PBEsol+SOC gives the (001) rock-salt plutonium monoantimonide surface (film thickness 6.2 Å) a workfunction of 4.40 eV.

DFT-r2SCAN gives the (10-10) Hf6PdGa2 surface (space group No. 189) (film thickness 20.2 Å) a surface energy σ of 2.09 J m-2.

DFT-r2SCAN gives a Lu-for-Sr substitution in SrZnF4 (space group No. 15) (substitution level 1/4) a total magnetization of the cell of 1 Bohr magnetons and a highest spin moment of any atom of 0.415 Bohr magnetons.

r2SCAN+rVV10 predicts that the (110) Hf4ZrCo5 surface (space group No. 123) (film thickness 8.8 Å) (remark: doubtful: it includes the strain energy of another functional's geometry) has a surface energy σ of 2.42 J m-2.